| formula | symmetry | case | expt. | theory | remark | result |
|---|---|---|---|---|---|---|
| PdNiF6 | R-3 | - | saturation moment per atom 0.177 μB (LiSbF6 type, 4.2 K, magnetization vs 1/H) | HSE06 | - | net magnetic moment μ 0.25 μ_B/atom |
| Ba4Cu3O6Se | Im-3m | neutral Ar interstitial, 28-atom cell, from the pure elements | - | HSE06 | doubtful: it includes the strain energy of another functional's geometry | energy of formation 4.29 eV |
| Au2Ag7 | P-31m | - | - | r2SCAN+SOC | - | density of states within about 0.4 eV of the Fermi energy 0.245 states/eV per atom |
| lithium aluminum selenide LiAlSe₂ | Pna2₁ | (010) facet, 4.1 Å film | - | HSEsol | - | conduction band minimum below the vacuum level 2.98 eV |
| LaAuIn | - | (001) film, about 12 Å thick (on the ordered crystal's own axes) | - | HISS+SOC | - | density of states within about 0.2 eV of the Fermi energy 0.537 states/eV per atom |
| kesterite Cu<sub>2</sub>ZnSnS<sub>4</sub> | - | substitutional iodine impurity at the sulfur site (I<sub>S</sub>), 1 in 16 | - | HSE06 | - | calculated largest energy gap near the Fermi level 0.479 eV; calculated HOMO-LUMO gap 0.000 eV |
| Ta<sub>3</sub>Ti<sub>2</sub>V<sub>2</sub>C<sub>7</sub> | R-3m, no. 166 | - | - | HSE06 | - | density of states within about 0.4 eV of the Fermi energy 0.264 states/eV per atom |
| Zr3PdAu2Zn3 | P-62m | neutral H interstitial, 27-atom cell, from the pure elements | - | PBEsol | - | energy of formation -0.14 eV |
| RuNi<sub>5</sub> | Amm2, no. 38 | - | - | SevenNet-0 (machine-learned potential) | - | formation enthalpy 0.07 eV atom⁻¹ |
| Rh<sub>2</sub>In<sub>9</sub> | P2<sub>1</sub>/c, no. 14 | substitutional platinum impurity at the rhodium site (Pt<sub>Rh</sub>), 1 in 8 | - | HSE06 | - | substitution energy 0.20 eV |
| CsBiSSe | R3m | - | - | HSE06 | - | K<sub>0</sub> 37 GPa |
| NiCu3 | - | (001) film, about 13 Å thick ({10-10} on the underlying hexagonal axes), with Ag for the outermost Cu | - | HSEsol | - | work function φ 4.48 eV |